crystal & system & functional & remark & binding energy (positive if bound) relative to interstitial F 4.1 Å into the amorphous HfO2 (Fermi level at the VBM of amorphous InGaZn4O7) [eV] & binding energy (positive if bound) relative to interstitial F 4.1 Å into the amorphous HfO2 (Fermi level at mid-gap of amorphous InGaZn4O7) [eV] & binding energy (positive if bound) relative to interstitial F 4.1 Å into the amorphous HfO2 (Fermi level at the CBM of amorphous InGaZn4O7) [eV] \\
\hline
an O vacancy with added F near the interface of amorphous HfO2 on amorphous InGaZn4O7 & 1.8 Å into the amorphous HfO2 from interface 1 & HSE & one site in one model; the defect moves or rebonds away from this site; a lower structure may be missing; not checked against measurements & -2.95 & -0.48 & 0.04 \\